Calculated properties

Task: estimate the HSE result for a Cu-on-Ga substitution in ordered Ga$_{0.25}$Al$_{0.75}$P [P$\bar{4}$3m, cubic] (ordered phase of the alloy) (remark: less sure for a partly filled d or f shell; this method missed its lab check).
Answer: acceptor ionization energy (0/-) 0.63 eV, (0/-) acceptor level below the conduction band 1.67 eV, (-/2-) double acceptor level above the valence band 1.21 eV and (-/2-) double acceptor level below the conduction band 1.10 eV

Task: estimate the G0W0@ωB97X-D3(BJ)//ωB97X-D3(BJ) result for gaseous HfF4(NMe3) (name: tetrafluoro(trimethylamine)hafnium) (remark: not checked against measurements).
Answer: binding energy of occupied level 13, counted from the highest, with levels of like energy grouped 17.7 eV, binding energy of occupied level 14, counted from the highest, with levels of like energy grouped 21.0 eV, binding energy of occupied level 15, counted from the highest, with levels of like energy grouped 24.1 eV, binding energy of occupied level 16, counted from the highest, with levels of like energy grouped 30.0 eV, binding energy of occupied level 17, counted from the highest, with levels of like energy grouped 35.2 eV and binding energy of occupied level 18, counted from the highest, with levels of like energy grouped 35.9 eV

Q: What does rev-vdW-DF2 give for solid Ta(hmds)(CH2tBu)2(C3H9NSi) (CH2tBu has SMILES CC(C)(C)[CH2-], C3H9NSi has SMILES C[Si](C)(C)[N-2]) (4 formula units per primitive cell of the P$\bar{1}$ molecular crystal) (remark: this method missed its lab check on differences between like compounds; this functional's sublimation energies depend on the pseudopotentials)?
A: The ΔE$_{sub}$ (static, no vibrations) is 133.4 kJ mol⁻¹, the heat of sublimation at 298 K (approximated as static energy − 2RT) is 128.4 kJ mol⁻¹, the E(unrelaxed isolated molecule) − E(crystal per molecule) is 140.5 kJ mol⁻¹ and the molecular relaxation energy (gas-phase minimum minus isolated molecule at its crystal geometry) is -7.1 kJ mol⁻¹.

Task: estimate the r2SCAN on r2SCAN+rVV10 geometries result for the adsorbed product of the step NH2* → NH* + H* (earlier: NH2 is adsorbed alone) on bare (111)-oriented copper surface (θ = 1.14 nm⁻²) (remark: the product may have lower forms).
Answer: Φ (with adsorbate) 4.63 eV

Task: estimate the r²SCAN result for an O atom (bonded to 3 In and 1 Zn; 2.68 Å from the defect) at interstitial H (charge -1; as H on metal; nearest metals In at 1.9 Å, In at 2.1 Å, Zn at 2.7 Å, Zn at 2.9 Å and In at 3.1 Å) in a-In–Ga–Zn–O with cation ratio In:Ga:Zn = 5:1:6 (remark: such values missed their lab check; a learned potential made the glass; usually not the lowest form at this charge).
Answer: ¹⁷O QCC (C_Q) -1.21 MHz and EFG asymmetry parameter η 0.20

Task: estimate the rev-vdW-DF2 result for an ordered monolayer of the thiol C11H22S (R-SH → RS* + ½ H2, R = undec-10-enyl) on clean (110) facet of NiAl (remark: not checked against measurements; a small difference, which magnifies errors).
Answer: differential reaction energy per molecule from 3.46 to 4.33 molecules/nm² (negative = favorable) -1.8 eV

Q: What does r2SCAN+rVV10 give for non-polar orthorhombic (Pbcn) ZrO2 with Se on 6.25% of the anion sites (no external stress, supercell composition Zr$_{32}$O$_{60}$Se$_{4}$)?
A: The Bader charge of Zr (average) is 2.65 e, the Bader charge of O (average) is -1.34 e and the Bader charge of Se (average) is -1.09 e.

Task: estimate the r2SCAN+rVV10 result for the removal of one surface atom as GeI3(g) on Ge(100) slab with I surface coverage of 7.8 atoms per square nanometre, built from the bare p(2×2) surface with buckled dimers (surface area of 1.28 nm² per cell) (remark: not checked against measurements; a rebuilt layer, which a real surface needn't reach; an upper bound).
Answer: minimum removal energy over the sites sampled, any ligands coming from the surface 2.06 eV

Task: estimate the r2SCAN with half a core hole result for an O atom (neighbours Zn at 2.00 Å (which has 4 O), Zn at 2.05 Å (4 O), In at 2.20 Å (6 O), In at 2.22 Å (5 O)) in amorphous In-Zn oxide (In:Zn = 1:2) (defect-free, quenched sample 7, 1 eV broadening, energy scale calibrated to ZnO's measured peak) (remark: not checked against measurements; a learned potential made the glass).
Answer: cross section at the 1st of 3 maxima in the O K-edge NEXAFS spectrum 1.17 Mb, oxygen K-edge photoabsorption cross section at peak 2 of 3 0.84 Mb and σ$_{peak}$ (O K-edge XAS, peak 3 of 3) 0.76 Mb

Q: What does rev-vdW-DF2 give for CH$_{2}$N adsorbed on RuAl(110) exposing both Al and Ru atoms (remark: this method missed its lab check)?
A: The reaction energy to form it from the gases CH$_{4}$, NH$_{3}$ and H$_{2}$ is 0.55 eV.

Q: What does rev-vdW-DF2 give for the C(CH$_{2}$C)CHCHCHCH ring adsorbed on Ir(100) (remark: this method missed its lab check)?
A: The energy of formation from CH$_{4}$(g) and H$_{2}$(g) is 4.69 eV.

Q: What does HISS give for an O dangling bond (backed by one Si) near the interface of amorphous SiO2 on monolayer MoS2 (1.1 Å into the amorphous SiO2 from interface 1) (remark: one site in one model; shallow levels aren't counted; includes a wider rearrangement of the stack; a charge that is stable in HSE06 wasn't tried in r2SCAN; the defect moves or rebonds away from this site)?
A: The thermodynamically stable charge state for a Fermi energy at the VBM of single-layer MoS$_{2}$ is 1 e and the most stable charge state for E$_{F}$ at the CBM of single-layer MoS$_{2}$ is -1 e.

Task: estimate the r²SCAN result for polar o-HfO$_{2}$ with 6.25% of the cations replaced by Ag and 4.69% of the O sites left vacant as compensation (zero stress, one Hf$_{30}$Ag$_{2}$O$_{61}$ special quasirandom structure (SQS)) (remark: not checked against measurements).
Answer: a-axis length 5.240 angstrom, b 5.036 angstrom and lattice constant c 5.095 angstrom

Task: estimate the ωB97M-V//r2SCAN+rVV10 result for the etch step (*GeH)(*Si)2Si(OH) + HF(g) → (*GeH)(*Si)SiF(OH) + *SiH (HF breaking the Si-Si back bond) on Si0.5Ge0.5(100), with OH on each dimer's Si and H on its Ge, on alternate sides of the row (at a site where one Si atom starts bonded to O at 1.66, Si at 2.35, Si at 2.37, Ge at 2.47 Å, 1.22 nm² cell) (remark: not checked against measurements; one random arrangement of the alloy).
Answer: E$_{ads}$ of the reactant prior to reaction (more negative = stronger binding) -0.65 eV and ΔE from the separated reactants to the product -1.10 eV

Q: What does r²SCAN give for an O atom (bonded to 2 Ga and 2 Zn at 1.84 to 2.34 Å) in amorphous In-Ga-Zn oxide (In:Ga:Zn = 2:3:1) (defect-free, quenched sample 3) (remark: such values missed their lab check; a learned potential made the glass)?
A: The ¹⁷O QCC (C_Q) is -3.29 MHz and the EFG asymmetry parameter η is 0.71.

Q: What does DD-PBE0 on HSE06 geometries give for a pair made of a Cl-on-O substitution and a La-on-Al substitution in alpha-Al$_{2}$O$_{3}$ (charge 0, spin 1/2, about C1 symmetry, nucleus: Al with 6 O at 1.80 to 2.03 Å, 4.9 Å from the atom with the most spin) (remark: this charge is never the stable one)?
A: The ²⁷Al nuclear quadrupole coupling constant (NQCC) is -6.26 MHz and the Voronoi atomic spin population ρ is 0.008 electrons.

Q: What does r2SCAN on r2SCAN+rVV10 geometries give for intact adsorbed MeOH on bare (111)-oriented platinum surface (θ = 0.94 nm⁻²)?
A: The Φ (with adsorbate) is 4.98 eV.

Task: estimate the dielectric-dependent range-separated hybrid r2SCAN result for Cd on W's site in free-standing monolayer 2H-WS2 (remark: such values missed their lab check).
Answer: (+/0) donor level above the valence band 0.60 eV, donor ionization energy (+/0) 2.33 eV, vacuum-aligned ε(+1/0) -5.83 eV, acceptor ionization energy (0/-) 1.61 eV, (0/-) acceptor level below the conduction band 1.32 eV and vacuum-aligned ε(0/-1) -4.82 eV

Task: estimate the RPBE on rescaled r2SCAN geometries result for a free-standing 1 nm thick (0001) film of Cu2Al3 [P-3m1] (10 atomic layers, both faces Al-terminated and cut 0.95 Å above the next Cu layer, 300 K, current along [1-100]) (remark: not checked against measurements).
Answer: ballistic conductance per width G/W at -0.2 eV relative to the Fermi level 9.19 G₀/nm, ballistic conductance per width G/W at -0.1 eV relative to the Fermi level 9.35 G₀/nm, ballistic conductance per width G/W at +0.1 eV relative to the Fermi level 9.54 G₀/nm and ballistic conductance per width G/W at +0.2 eV relative to the Fermi level 8.25 G₀/nm

Task: estimate the DD-RSH-CAM result for Rh on Al's site in Al4Sb3As [P-43m] (an ordered alloy).
Answer: nearest-neighbour distance d$_{NN}$ of Rh (neighbour: As), charge +1 2.44 angstrom, Rh off-site displacement, q = +1 0.15 angstrom, nearest-neighbour distance d$_{NN}$ of Rh (neighbour: As), charge 0 2.45 angstrom, Rh off-site displacement, q = 0 0.27 angstrom, nearest-neighbour distance d$_{NN}$ of Rh (neighbour: As), charge -1 2.48 angstrom and Rh off-site displacement, q = -1 0.06 angstrom

Q: What does harmonic transition-state theory on optB88-vdW//rev-vdW-DF2 give for the reaction PtF6* → PtF5* + F* on Si-terminated PtSi(011) (axes b < a < c) precovered with 3.8 CH3 per nm² (in-plane cell area 1.58 nm²) (remark: the same calculation in rev-vdW-DF2 missed its lab check on clean surfaces' barriers; an adsorbed state may be short-lived; it may split as it lands; no saddle, as the path falls straight to the products; may be too fast, as any rise to the separated fragments isn't counted; further bonds break past the saddle)?
A: The lg(k$_{fwd}$/s⁻¹) at 200 °C is 13.0, the lg(k$_{fwd}$/s⁻¹) at 300 °C is 13.1 and the lg(k$_{fwd}$/s⁻¹) at 400 °C is 13.1.

Task: estimate the LAK on r2SCAN geometries result for a Ga atom (bonded to 4 O; to 5 O without the defect; 2.31 Å from the defect) at an O vacancy (charge +2; the missing O was bonded to 3 In and 1 Ga; nearest metals Ga at 2.3 Å, In at 2.6 Å, In at 2.6 Å, In at 2.6 Å and Zn at 2.7 Å) in a-In–Ga–Zn–O with cation ratio In:Ga:Zn = 4:1:1 (remark: such values missed their lab check; a learned potential made the glass).
Answer: C_Q (e²qQ/h) of ⁷¹Ga 18.4 MHz

Q: What does HSE give for a pair made of a Zr-on-La substitution and a native O interstitial in A-La$_{2}$O$_{3}$ (charge +2, spin 1/2, about C1 symmetry, nucleus: Zr with 6 O at 2.05 to 2.33 Å, part of the defect, 2.33 Å from the atom with the most spin) (remark: the isotropic part lacks core polarization)?
A: The axial hyperfine parameter b of ⁹¹Zr (defined by A∥ = a + 2b) is 0.24 MHz.

Task: estimate the ωB97X-D3(BJ) result for the gas-phase abstraction Ir(CH3NC(CH3)NCH3)(CO)$_{2}$ + CH$_{3}$ → Ir(CH$_{3}$NC(CH$_{3}$)NCH$_{2}$)(CO)$_{2}$ + CH$_{4}$ (Me-amd: N,N'-dimethylacetamidinate).
Answer: entropy of activation at 298 K and 1 bar (doublet pathway, from separated reactants) -133.5 J/(mol K) and ZPE contribution to ΔH‡ relative to the separated reactants on the doublet surface -2.2 kJ mol⁻¹

Task: estimate the TASK result for a C vacancy near the interface of nitrided SiO2 on the polar faces of 4H-SiC (5.8 Å into the 4H-SiC from interface 2, the C face, (000-1), of 4H-SiC against nitrided SiO2, at a site bonded to 4 Si) (remark: one site in one model; the same calculation in HSE06 missed its lab check).
Answer: effective correlation energy U (negative for negative-U behavior), charge state +1 0.10 eV, effective correlation energy U (negative for negative-U behavior), charge state 0 1.13 eV and effective correlation energy U (negative for negative-U behavior), charge state -1 -0.16 eV

Task: estimate the r²SCAN result for an O atom (bonded to 3 Ga; to 1 In and 2 Ga without the defect; 3.42 Å from the defect) at interstitial H (charge +1; as a hydroxyl; nearest metals Ga at 2.4 Å, In at 2.6 Å, Ga at 2.8 Å, Ga at 2.9 Å and In at 3.0 Å) in In-Ga-O in the amorphous phase (In:Ga at. ratio 2:1) (remark: such values missed their lab check; a learned potential made the glass).
Answer: ¹⁷O QCC (C_Q) 4.40 MHz and EFG asymmetry parameter η 0.43

Task: estimate the RPBE//rev-vdW-DF2 result for the surface reaction CH$_{3}$N(C)CH$_{2}$C(CH$_{3}$)O* + O* ⟶ CH$_{3}$N(C)CH$_{2}$C(CH$_{2}$)O* + OH* on the Ni(111) slab (remark: the barrier may be too low, as DFT didn't follow the whole path).
Answer: ΔE‡ from the separately adsorbed reactants 0.51 eV

Task: estimate the HSE06 on r2SCAN geometries result for an In atom (bonded to 5 O; 3.03 Å from the defect) at an O vacancy holding two H (charge 0; as two H on metals; the missing O was bonded to 2 In and 2 Zn; nearest metals In at 2.1 Å, Zn at 2.3 Å, In at 2.4 Å, Zn at 2.6 Å and Zn at 3.7 Å) in a-In–Ga–Zn–O with cation ratio In:Ga:Zn = 5:1:3 (remark: such values missed their lab check, which had only other elements; a learned potential made the glass).
Answer: ¹¹⁵In NQCC (C_Q) 264 MHz

Q: What does TASK on r2SCAN+rVV10 geometries give for 2H-MoS2 (P63/mmc) with I on 6.25% of the S sites (2.3×10²¹ cm⁻³) (bulk layered crystal, periodic array of neutral dopants, at the undoped r2SCAN+rVV10 lattice, no spin-orbit coupling) (remark: not checked against measurements; its carriers are neither clearly free nor bound)?
A: The impurity scattering potential for electrons (rms matrix element times cell volume) at q = 1.14 Å⁻¹ and 0.02 eV from the conduction band edge is 45 eV Å³.

Task: estimate the r2SCAN+rVV10 result for the reaction O-GeMe3* + H → O-GeMe2* + CH4 (ligand's removal by a hydrogen atom; following O-H* + GeMe4 → O-GeMe3* + CH4; the grafted Ge is bonded to one O of the surface) on α-cristobalite SiO$_{2}$(101) with a single-silanol surface concentration of 4.9 × 10¹⁴ cm⁻² (in-plane supercell area of 1.63 nm²).
Answer: highest occupied level of the slab relative to the vacuum level before the reaction -7.25 eV, lowest unoccupied energy level of the starting slab with respect to vacuum -1.25 eV and change in the supercell dipole moment along the outward surface normal from the pre-reaction surface to the TS 0.11 e Å

Q: What does HSE give for a pair made of an As-on-Si substitution and a Cl-on-C substitution in 4H-SiC (4H polytype, charge +1, spin 1/2, on the hexagonal site of C and the hexagonal site of Si, about Cs symmetry, nucleus: Si with 4 C at 1.88 to 1.90 Å, 2.65 Å from the atom with the most spin, mean of 2 alike) (remark: the isotropic part lacks core polarization)?
A: The ²⁹Si isotropic hyperfine coupling constant is -25.9 MHz and the ²⁹Si dipolar hyperfine coupling T (A∥ = a$_{iso}$ + 2T) is -1.18 MHz.

Task: estimate the rev-vdW-DF2//r2SCAN+rVV10 result for CF$_{2}$ on bare TiO$_{2}$ anatase (001) (coverage 0.78 per nm², reacted: split into CF (on O and Ti) and F (on Ti), 1 C-F bond opened) (remark: not checked against measurements; the real surface's reconstruction is left out; the surface is metastable, as it has a lower form; other products may be lower).
Answer: reaction energy for chemisorption from the gas, with reaction at the surface (negative = exothermic) -3.40 eV